r²SCAN with HSE06 band edges gives interstitial Pt in zinc-blende CdS [F-43m] (remark: a lower state may be missing; such peaks were too low in GaN) an emission peak energy for radiative electron capture in charge state +1 of 0.86 eV.
r²SCAN with HSE06 band edges predicts that an interstitial Cu atom (Cu$_{i}$) in rutile GeO$_{2}$ (remark: a lower state may be missing; such peaks were too low in GaN) has a luminescence band maximum for radiative capture of a hole by the defect with charge +1 of 0.88 eV.